We ran r²SCAN on wurtzite AlN co-doped with Mg (12.5% of cation sites) and Si (12.5% of cation sites) (stress-free, Al36Mg6Si6N48 SQS supercell, one configuration) (remark: the same calculation in r2SCAN+rVV10 missed its lab check) and found that its electromechanical coupling kt² is 6.5 %.